Simulation summary

1. CdAlGeN3 (P2_1): LMBJ computed bandgap 2.8 eV